First-principles data

PBE gives Co1 Fe1 Ni4 Pt2 (Pmmm) (biaxial ε_∥ = -0.8%, (001) plane) an average DOS within approximately ±0.2 eV of the Fermi level of 1.186 states/eV per atom, a spin polarization near the Fermi level of -64.90 % and a largest on-site spin moment of 2.905 μ_B. PBEsol gives Cu3Au-type Pt3Cd an E_form of -0.18 eV/atom.